Calculated properties

When a substrate-free ZrO₂ film with a thickness of 8 cation layers, cut parallel to the (101) plane of the polar Pca21 crystal (polar along c, each face carrying 2 H₂O per 37 Å² cell, with 1 H⁺ fewer on the positive face and 1 more on the negative face) is calculated with r²SCAN+rVV10 (remark: not checked against measurements), the effective coordination number CN_eff for cation plane 1, starting from the surface with positive polarization charge is 5.3, the effective coordination number CN_eff for cation plane 2, starting from the surface with positive polarization charge is 6.6, the effective coordination number CN_eff for cation plane 3, starting from the surface with positive polarization charge is 6.8, the effective coordination number CN_eff for cation plane 4, starting from the surface with positive polarization charge is 6.7, the effective coordination number CN_eff for cation plane 5, starting from the surface with positive polarization charge is 6.8 and the effective coordination number CN_eff for cation plane 6, starting from the surface with positive polarization charge is 6.7.
When a freestanding polar orthorhombic (Pmn2_1) HfO₂ (010) slab with 6 cation layers (indices defined for lattice constants 3.4, 5.1, 3.8 Å, nothing adsorbed) is calculated with r²SCAN+rVV10 (remark: not checked against measurements), the eff. coordination no., cation layer 1 from the surface, avg. of both faces is 5.1, the eff. coordination no., cation layer 2 from the surface, avg. of both faces is 6.2 and the eff. coordination no., cation layer 3 from the surface, avg. of both faces is 6.6.
When a free-standing Hf₀.₅Zr₀.₅O₂ slab (parent phase: monoclinic P21/c, orientation: (010), cation layers: 6) (hafnium and zirconium occupying alternate planes, 1 H₂O added to each face of the 27 Å² cell) is calculated with r²SCAN+rVV10 (remark: not checked against measurements; sensitive to the arrangement of H), the effective coordination number in cation layer 1, counted from the surface with the higher vacuum level is 6.2, the effective coordination number in cation layer 2, counted from the surface with the higher vacuum level is 6.7, the effective coordination number in cation layer 3, counted from the surface with the higher vacuum level is 6.8, the effective coordination number in cation layer 4, counted from the surface with the higher vacuum level is 6.8, the effective coordination number in cation layer 5, counted from the surface with the higher vacuum level is 6.7 and the effective coordination number in cation layer 6, counted from the surface with the higher vacuum level is 6.2.